Simulation summary

Crystal	Case	Theory	Remark	Result
In2O3 in the amorphous state	O atom (bonded to 3 In at 2.05 to 2.15 Å), defect-free, quenched sample 6	LAK on r2SCAN geometries	such values missed their lab check; a learned potential made the glass	quadrupole coupling C_Q of ¹⁷O 4.58 MHz
a-GaZnO (Ga:Zn = 1:5)	O atom (bonded to 4 Zn at 1.94 to 2.23 Å), defect-free, quenched sample 6	r2SCAN with semicore states	such values missed their lab check; a learned potential made the glass	quadrupole coupling C_Q of ¹⁷O -1.52 MHz
a-GaZnO (Ga:Zn = 2:1)	O atom (bonded to 3 Ga; 3.31 Å from the defect) at an O vacancy holding two H (charge 0; as two H on metals; the missing O was bonded to 2 Ga and 2 Zn; nearest metals Ga at 2.2 Å, Ga at 2.4 Å, Zn at 2.5 Å, Zn at 2.6 Å and Ga at 3.6 Å)	LAK on r2SCAN geometries	such values missed their lab check; a learned potential made the glass	quadrupole coupling C_Q of ¹⁷O 5.19 MHz
a-GaZnO (Ga:Zn = 5:1)	O atom (bonded to 2 Ga and 1 Zn; 3.30 Å from the defect) at interstitial H (charge -1; as a hydroxyl; nearest metals Ga at 2.4 Å, Ga at 2.6 Å, Zn at 2.7 Å, Ga at 3.0 Å and Ga at 3.2 Å)	LAK on r2SCAN geometries	such values missed their lab check; a learned potential made the glass; metals trap two of the electrons; includes a lasting rearrangement of the glass	quadrupole coupling C_Q of ¹⁷O 5.04 MHz
a-GaZnO (Ga:Zn = 1:2)	O atom (bonded to 2 Ga and 2 Zn; 2.58 Å from the defect) at interstitial H (charge -1; as H on metal; nearest metals Zn at 1.6 Å, Zn at 1.7 Å, Ga at 2.7 Å, Zn at 3.0 Å and Ga at 3.5 Å)	HSE06 on r2SCAN geometries	such values missed their lab check; a learned potential made the glass; usually not the lowest form at this charge; includes a lasting rearrangement of the glass	quadrupole coupling C_Q of ¹⁷O -2.20 MHz
amorphous In-Ga-Zn-O (In:Ga:Zn = 2:1:2)	O atom (bonded to 1 In and 2 Zn; to 2 In and 2 Zn without the defect; 3.78 Å from the defect) at an O vacancy holding two H (charge +2; as one H on metal and a hydroxyl; the missing O was bonded to 3 In and 1 Zn; nearest metals Zn at 1.9 Å, In at 2.1 Å, In at 2.2 Å, Ga at 3.7 Å and In at 3.8 Å)	LAK on r2SCAN geometries	such values missed their lab check; a learned potential made the glass; the sign means little, as η is near 1	quadrupole coupling C_Q of ¹⁷O -3.27 MHz
amorphous In-Ga-Zn-O (In:Ga:Zn = 3:1:1)	O atom (bonded to 3 In and 1 Zn at 2.02 to 2.25 Å), defect-free, quenched sample 7	r2SCAN with semicore states	such values missed their lab check; a learned potential made the glass	quadrupole coupling C_Q of ¹⁷O 2.62 MHz
amorphous In-Ga-Zn-O (In:Ga:Zn = 1:3:2)	O atom (bonded to 2 Ga and 1 Zn; 3.49 Å from the defect) at an O vacancy holding two H (charge +2; as one H on metal and a hydroxyl; the missing O was bonded to 2 Ga and 2 Zn; nearest metals Zn at 1.5 Å, Ga at 1.9 Å, Zn at 2.2 Å, Ga at 2.3 Å and Ga at 3.3 Å)	LAK on r2SCAN geometries	such values missed their lab check; a learned potential made the glass	quadrupole coupling C_Q of ¹⁷O 5.23 MHz
Ga2O3 in the amorphous state	O atom (bonded to 4 Ga; to 3 Ga without the defect; 1.74 Å from the defect) at an O vacancy (charge +2; the missing O was bonded to 3 Ga; nearest metals Ga at 1.8 Å, Ga at 2.1 Å, Ga at 2.4 Å, Ga at 2.8 Å and Ga at 3.3 Å)	LAK on r2SCAN geometries	such values missed their lab check; a learned potential made the glass; the structure isn't a minimum in HSE06; includes a lasting rearrangement of the glass	quadrupole coupling C_Q of ¹⁷O 3.18 MHz
a-InZnO (In:Zn = 5:1)	O atom (bonded to 4 In at 2.14 to 2.21 Å), defect-free, quenched sample 6	r2SCAN with semicore states	such values missed their lab check; a learned potential made the glass	quadrupole coupling C_Q of ¹⁷O 2.28 MHz
a-InGaO (In:Ga = 1:5)	O atom (bonded to 2 In and 1 Ga at 1.98 to 2.12 Å), defect-free, quenched sample 7	LAK on r2SCAN geometries	such values missed their lab check; a learned potential made the glass	quadrupole coupling C_Q of ¹⁷O 3.88 MHz
amorphous Ga-Zn oxide (Ga:Zn = 1:1)	O atom (neighbours Ga at 1.89 Å (which has 4 O), Ga at 1.90 Å (4 O), Ga at 1.99 Å (4 O), Zn at 2.48 Å (4 O); 2.62 Å from the defect) at an O vacancy (charge +2; the missing O was bonded to 1 Ga and 3 Zn; nearest metals Ga at 2.2 Å, Zn at 2.7 Å, Zn at 2.8 Å, Zn at 2.8 Å and Zn at 3.1 Å)	DFT (r2SCAN)	such values missed their lab check; a learned potential made the glass; includes a lasting rearrangement of the glass	quadrupole coupling C_Q of ¹⁷O 3.12 MHz; field-gradient asymmetry η 0.37